Computed values

crystal	system	functional	remark	result
bare α-Al2O3(0001)	surface Al atom (bonded to 3 O, and to C of the adsorbate; 0.4 Å above the adsorbate-free surface's top heavy atom) beside intact adsorbed hexafluorobutadiene, coverage 0.73 per nm²	r2SCAN+rVV10	-	min. Al-O bond distance 1.74 Å; length of the longest aluminum–oxygen bond 1.76 Å; Al–C bond length to the adsorbate 2.06 Å
rutile-phase TiO$_2$ containing 2 La in place of Ti and 1 vacant O site per 8 formula units	(001) film, 0% biaxial misfit strain, most stable of the configurations tested, P1 phase, ideal rutile frame with a ≤ b	DFT (LDA)	the same calculation in PBEsol on the r2SCAN+rVV10 structure missed its lab check; the rutile cell is partly reconstructed	ε$_∞$,aa 5.01; ε$_∞$ (E ∥ b) 5.13; ε$_∞$ along c 5.51